DFT results

DD-r2SCANH run on SrBi2O6 [No. 162] finished: calculated E_g = 3.72 eV; vs expt.: optical gap 2.0 eV (diffuse reflectance)